{"formula": "reaction Ru(CH2CHCH2)2(cod)* → Ru(CH2CHCH2)(CH2CHCH)(cod)* + H* on Ru(0001) precovered with 7.5 O per nm²", "case": "1.59 nm² cell, cod: 1,5-cyclooctadiene", "xc": "harmonic transition-state theory on rev-vdW-DF2", "remark": "this method missed its lab check on clean surfaces' barriers; any barrier to entering the layer is left out; may be too fast, as any rise to the separated fragments isn't counted", "log10 of the reaction probability per collision from the gas (300 °C, if the layer doesn't block it)": 0.0}